DFT results

| Crystal | Symmetry | Case | Theory | Result |
|---|---|---|---|---|
| BSe | R-3m | sheet, 1 layer | DFT (LDA) | CBM depth below vacuum 3.0 eV |
| YAl | No. 221 | - | MN15-L | DOS within ~0.4 eV of EF 0.339 states/eV per atom |
| Hf2S (dihafnium sulfide) | No. 194 | - | TM | DOS within ~0.4 eV of EF 0.450 states/eV per atom |
| Ca2ZnNBi | No. 123 | - | DFT (PBEsol) | stiffness matrix element C33 123.3 GPa; stiffness matrix element C44 58.34 GPa; isotropic Poisson ratio (VRH) 0.226; isotropic aggregate VP 4.553 km/s; aggregate shear-wave velocity VS 2.709 km/s; Debye temperature from elastic wave velocities 328.3 K |